Formula; System; Functional; Quadrupole coupling eQVzz/h of ⁶⁹Ga [MHz]; Net spin on the atom (in its Voronoi cell) [electrons]
α-gallium nitride; Li-Be pair (Li_Ga–Be_i), charge +1, spin 1/2, about Cs symmetry, nucleus: Ga with 4 N at 1.94 to 1.95 Å, 4.73 Å from the atom with the most spin, mean of 2 alike; PBEsol on HSE06 geometries; -2.37; 0.002